DFT results

crystal; system; theory; remark; transition level below conduction band (0/-1) [eV]; transition level above valence band (0/-1) [eV]
substitutional N at the O site in low-density amorphous InGaZnO4 (ρ = 4.75 g/cm³); at an O site originally bonded to Ga at 1.83 Å, Ga at 1.85 Å, Zn at 1.90 Å; HSE06 (relaxed in HSE06); "a learned potential made the glass; not checked against measurements, and a related check on crystals missed; one site in one model"; 0.37; 2.27